{"formula": "Cl at the Σ7 (111) twist grain boundary in fcc Cu", "case": "substitutional solute on the Cu site, 0.86 atoms nm⁻²", "xc": "r²SCAN", "remark": "the solute changed the boundary's structure", "shortest Cl-Cu distance [Å]": 2.35, "Bader charge of the Cl solute [e]": -0.60, "expansion normal to the boundary, relative to the clean one [Å]": 0.03}